Simulation summary

| formula | space group | functional | modulus of rigidity [GPa] | Young's modulus [GPa] |
|---|---|---|---|---|
| tetragonal intermetallic CaSc4Au5 | P4/mmm, no. 123 | DFT (r2SCAN) | 38 | 101 |